SiH adlayer on the Si-terminated CoSi₂(111) surface, simulation cell of 1.12 nm² in the surface plane by rev-vdW-DF2 => work function (10.8 per nm²) 4.42 eV, mean Bader charge per adsorbate (10.8 per nm²) 0.05 e, work function (13.5 per nm²) 4.19 eV, mean Bader charge per adsorbate (13.5 per nm²) 0.05 e
Au lattice-matched in-plane to an Ir(110) substrate, coverage of 1 monolayer by r2SCAN+rVV10 => work function 5.26 eV, shortest distance from the first layer to substrate Ir 2.81 Å, Bader charge per atom of the first layer -0.10 e, magnitude of the top layer's Hirshfeld spin moment per atom 0.00 μB, top layer's d-band centre relative to the Fermi level -3.65 eV
Co lattice-matched in-plane to an Ta(110) substrate, coverage of 1 monolayer by r2SCAN+rVV10 => work function 3.82 eV, shortest distance from the first layer to substrate Ta 2.51 Å, Bader charge per atom of the first layer -0.35 e, magnitude of the top layer's Hirshfeld spin moment per atom 1.73 μB, top layer's d-band centre relative to the Fermi level -1.60 eV
Mo (Im3̄m), free-standing (110) slab, 1.12 nm thick,, 5 atomic planes, ordered array of 7.1 Cl adatoms per nm² on the upper surface by r2SCAN (remark: this method missed its lab check on elements' work functions) => work function (mean of the top and bottom faces) 4.56 eV
N overlayer of adatoms on Si-terminated NiSi₂(111), simulation cell of 1.15 nm² in the surface plane by rev-vdW-DF2 (remark: the surface itself rearranges; may be far too high, as forms that rebuild the surface were set aside) => work function (9.5 per nm²) 4.91 eV, mean Bader charge per adsorbate (9.5 per nm²) -2.06 e
O/W(110) adlayer system with atomic O, simulation cell of 1.14 nm² in the surface plane by rev-vdW-DF2 (remark: the surface itself rearranges; lies above a mixture of thinner and denser layers in rev-vdW-DF2; may be far too high, as forms that rebuild the surface were set aside) => work function (15.8 per nm²) 6.52 eV, mean Bader charge per adsorbate (15.8 per nm²) -1.02 e
OH adlayer on the Si-terminated Mo₅Si₃(110) surface, simulation cell of 1.01 nm² in the surface plane by rev-vdW-DF2 => work function (8.0 per nm²) 4.63 eV, mean Bader charge per adsorbate (8.0 per nm²) -0.73 e, work function (9.9 per nm²) 4.59 eV, mean Bader charge per adsorbate (9.9 per nm²) -0.72 e, work function (11.9 per nm²) 4.76 eV, mean Bader charge per adsorbate (11.9 per nm²) -0.73 e
Re lattice-matched in-plane to an Rh(100) substrate, 2-layer film by r2SCAN+rVV10 => work function 4.88 eV, shortest distance from the first layer to substrate Rh 2.68 Å, Bader charge per atom of the first layer 0.30 e, magnitude of the top layer's Hirshfeld spin moment per atom 0.00 μB, top layer's d-band centre relative to the Fermi level -0.88 eV
one Fe atom on ideal, vacancy-free freestanding monolayer graphene, adsorption site, 72-atom periodic sheet by r2SCAN+rVV10 => work function (on the atom's side) 4.24 eV
an adlayer of CH3O on Al/Ni-terminated NiAl(110), 0.94 nm² cell by rev-vdW-DF2 (remark: the surface itself rearranges; at best metastable in rev-vdW-DF2) => work function (11.7 per nm²) 3.13 eV, mean Bader charge per adsorbate (11.7 per nm²) -0.84 e
N(CH₃)₂ on CoSi(100) with mixed Co/Si termination, simulation cell of 1.17 nm² in the surface plane by rev-vdW-DF2 (remark: the surface itself rearranges; a forced packing, past saturation) => work function (6.8 per nm²) 3.23 eV, mean Bader charge per adsorbate (6.8 per nm²) -0.60 e
adsorbed HCOO on the (0001) surface of ruthenium, simulation cell of 1.02 nm² in the surface plane by rev-vdW-DF2 (remark: lies above a mixture of thinner and denser layers in rev-vdW-DF2) => work function (2.9 per nm²) 4.46 eV, mean Bader charge per adsorbate (2.9 per nm²) -0.57 e, work function (3.9 per nm²) 4.23 eV, mean Bader charge per adsorbate (3.9 per nm²) -0.56 e
C/Co(0001) adlayer system with atomic C, simulation cell of 0.85 nm² in the surface plane by rev-vdW-DF2 => work function (1.2 per nm²) 5.32 eV, mean Bader charge per adsorbate (1.2 per nm²) -0.63 e
TiSi (Pnma), free-standing 0.85 nm diameter [010] nanowire, 14 atoms per repeat, as Ti7Si7 by PBEsol on rescaled r2SCAN geometries (remark: this method missed its lab check on elements' work functions) => work function 3.87 eV
one Co atom on free-standing graphene with a six-atom hole (one ring), where it lands, in a periodic sheet of 66 atoms by r2SCAN+rVV10 => work function (on the atom's side) 4.77 eV
RuAl (Pm-3m), free-standing 0.21 nm thick (110) film, 1 atomic layer by RPBE on rescaled r2SCAN geometries (remark: this method missed its lab check on elements' work functions) => work function 4.57 eV
an adlayer of EtCp on Rh(211), 1.78 nm² cell by rev-vdW-DF2 (remark: a forced packing, past saturation) => work function (3.9 per nm²) 3.81 eV, mean Bader charge per adsorbate (3.9 per nm²) -0.27 e
RuSi (Pm3̄m), isolated [111] nanowire with a diameter of 0.43 nm, made, 6 atoms per unit cell, composition Ru₃Si₃ by RPBE on rescaled r2SCAN geometries (remark: this method missed its lab check on elements' work functions) => work function 4.33 eV
an adlayer of AlF on Al/Rh-terminated RhAl(110), 1.01 nm² cell by rev-vdW-DF2 => work function (1.0 per nm²) 5.47 eV, mean Bader charge per adsorbate (1.0 per nm²) 0.93 e, work function (4.0 per nm²) 6.43 eV, mean Bader charge per adsorbate (4.0 per nm²) 0.94 e, work function (5.9 per nm²) 4.72 eV, mean Bader charge per adsorbate (5.9 per nm²) 0.94 e
H/Ni(111) with 9.6 H atoms nm⁻² adsorbed on the originally clean surface, lateral cell area of 0.62 nm² by r2SCAN+rVV10 (remark: its electronic state is in doubt; this method missed its lab check on level shifts) => work function 5.16 eV, change in work function from the unmodified surface 0.22 eV
I-covered IrAl(110) surface with Al/Ir termination (atomic I adlayer), simulation cell of 1.02 nm² in the surface plane by rev-vdW-DF2 => work function (3.9 per nm²) 4.55 eV, mean Bader charge per adsorbate (3.9 per nm²) -0.25 e, work function (4.9 per nm²) 4.80 eV, mean Bader charge per adsorbate (4.9 per nm²) -0.30 e, work function (5.9 per nm²) 4.98 eV, mean Bader charge per adsorbate (5.9 per nm²) -0.33 e
(010) face of orthorhombic NiSi (Pnma, b shortest), initially bare, with fluorine adsorbed at an areal density of 7.1 atoms nm⁻², lateral cell area of 1.13 nm² by rev-vdW-DF2//r2SCAN+rVV10 (remark: a rebuilt layer, which a real surface needn't reach; the starting surface has a lower form) => work function 6.24 eV, change in work function from the unmodified surface 1.37 eV
Cu (Fm3̄m), free-standing (111) slab, 1.24 nm thick,, 6 atomic planes, ordered array of 9 N adatoms per nm² on the upper surface by RPBE on rescaled r2SCAN geometries (remark: this method missed its lab check on elements' work functions) => work function (mean of the top and bottom faces) 5.49 eV
pseudomorphic Ag on bare TiN(111), ending in Ti, 3 monolayers by r2SCAN+rVV10 (remark: the slab's magnetism may be an artefact) => work function 4.33 eV, shortest distance from the first layer to substrate Ti 2.87 Å, Bader charge per atom of the first layer -0.45 e, magnitude of the top layer's Hirshfeld spin moment per atom 0.00 μB, top layer's d-band centre relative to the Fermi level -4.28 eV